Calculated properties

Crystal & Symmetry & Method & Worst-axis ρ0λ [×10⁻¹⁶ Ω m²] \\
\hline
Mn₉Ti₂Hf & C2/m, No. 12 & r2SCAN & 61.5 \\